We ran r2SCAN meta-GGA on Y₃Ir₂Ga₉ (space group Immm) and found that its n(Ga 4p) per atom summed over filled states is 2.2 and its occupied Ga 4p band center relative to the Fermi level is -3.94 eV.
We ran r2SCAN+U on FeV(PO₄)₂ (space group P2₁/m) and found that its calculated energy band gap is 1.08 eV.